Simulation summary

| crystal | symmetry | case | theory | volume [Å³/atom] |
|---|---|---|---|---|
| monoclinic PbSrTl₂I₆ | C2/m, #12 | -1.5% equibiaxial strain in (001) | PET-MAD-S 1.6 (machine-learned potential) | 42.2 |
| KInHf2Se6 | Amm2 | - | DFT (PBEsol) | 28.0 |